the cesium cobalt vanadium fluoride CsCoVF6 (P-1, no. 2) was studied in r2SCAN+U, where its magnetic ordering temperature in the mean-field approximation equals 20 K, its Curie-Weiss temperature θ_CW equals -39 K and its magnon bandwidth W equals 5.6 meV.